First-principles data

Within DFT (r2SCAN), iridium copper boride (Ir4CuB2) (C2/m) is found to have a volumetric mass density of 16.93 g/cm³, a cohesive energy (E_coh) of 6.52 eV atom⁻¹ and a density of states at the Fermi energy of 0.497 per eV per atom.
Within DFT (r2SCAN), copper tantalum oxide (CuTaO3) (R-3c) is found to have a volumetric mass density of 8.83 g/cm³, an energy relative to competing phases of 82 meV/atom and a cohesive energy (E_coh) of 6.31 eV atom⁻¹.
the Au-Zr-Al compound Au2ZrAl (Fm-3m) was studied in DFT (r2SCAN), where its volumetric mass density equals 11.78 g/cm³, its energy relative to competing phases equals 39 meV/atom, its cohesive energy (E_coh) equals 4.61 eV atom⁻¹ and its density of states at the Fermi energy equals 0.30 per eV per atom.
Within r2SCAN+D4, WMoO6 (P21/m) is found to have a volumetric mass density of 5.71 g/cm³, an energy relative to competing phases of 81 meV/atom and a density of states at the Fermi energy of 0.11 per eV per atom.
zinc telluride (ZnTe) (Cmcm) was studied in r2SCAN+rVV10, where its volumetric mass density equals 6.60 g/cm³, its energy relative to competing phases equals 271 meV/atom, its cohesive energy (E_coh) equals 2.36 eV atom⁻¹ and its density of states at the Fermi energy equals 0.26 per eV per atom. Experimentally, ZnTe (F-43m) has a density of 5.636 g/cm³ (300 K) and a cohesive energy of 2.28 eV per atom (heats of formation).
Within DFT (r2SCAN), the Ca-Au-Al compound CaAuAl (Pnma) is found to have a volumetric mass density of 6.88 g/cm³, an energy relative to competing phases of -48 meV/atom, a cohesive energy (E_coh) of 3.78 eV atom⁻¹ and a density of states at the Fermi energy of 0.33 per eV per atom.
Within DFT (r2SCAN), YGaGe (P-6m2) is found to have a volumetric mass density of 6.23 g/cm³, an energy relative to competing phases of 38 meV/atom and a density of states at the Fermi energy of 0.19 per eV per atom.
Within DFT (r2SCAN), cesium thallium molybdenum oxide (CsTlMoO4) (I-4) is found to have a volumetric mass density of 4.69 g/cm³, an energy relative to competing phases of 74 meV/atom and a cohesive energy (E_coh) of 4.73 eV atom⁻¹.
Within DFT (r2SCAN), the Sr-In compound Sr3In2 (I4/mmm) is found to have a volumetric mass density of 4.32 g/cm³, an energy relative to competing phases of 33 meV/atom, a cohesive energy (E_coh) of 2.49 eV atom⁻¹ and a density of states at the Fermi energy of 0.51 per eV per atom.
As2P2Ru (P21/c) was studied in r2SCAN+rVV10, where its volumetric mass density equals 6.12 g/cm³ and its cohesive energy (E_coh) equals 4.34 eV atom⁻¹.
Within DFT (r2SCAN), CaC2-type C2La is found to have a volumetric mass density of 5.26 g/cm³, an energy relative to competing phases of -16 meV/atom, a cohesive energy (E_coh) of 6.71 eV atom⁻¹ and a density of states at the Fermi energy of 0.33 per eV per atom. Experiment gives it a density of 5.3 g/cm³ (C11 type, tetragonal).
RbN3 (P4/mmm) was studied in r2SCAN+rVV10, where its volumetric mass density equals 2.79 g/cm³, its energy relative to competing phases equals 25 meV/atom and its cohesive energy (E_coh) equals 4.02 eV atom⁻¹. Experiment gives RbN3 (I4/mcm) a density of 2.788 g/cm³ (293 K).